Simulation summary

- wurtzite CuI (P6_3mc, No. 186): r2SCAN+rVV10 magnetization M 0.00 μ_B/atom
- SnSbTe2Cl (R3m): an optimally tuned hybrid (PBE-based) short-range HFX fraction αSR (tuned) 20.4 %, mean-square spread of the Wannier orbital chosen for optimal tuning 6.17 Å²
- rutile-type RuO2: PBEsol electrical resistivity at 300 K 40.8 μΩ·cm [experimental value: resistivity = 35 μΩ cm (rutile, 300 K)]
- K3Si3B2O10Cl (C2): HSE06 computed smallest valence-to-conduction band separation at the same k-point 6.68 eV
- tetragonal VCs2OF5 (I4mm, No. 107), gap: HSE06, wavelength: 589, thickness: 500: PBEsol with independent particles and HSE06's gap, where absorption reaches 1 per μm photon energy at which the absorption coefficient reaches 1 μm⁻¹ 5.84 eV
- hexagonal MgAg2Na2Te3 (P6_3mc, No. 186): PBE magnetization M 0.00 μ_B/atom
- InCrS3 (R3c): r2SCAN CBM effective mass 0.79 m_0
- trigonal Zn2SrAs2 (P-3m1, No. 164): HSE06 computed smallest valence-to-conduction band separation at the same k-point 1.15 eV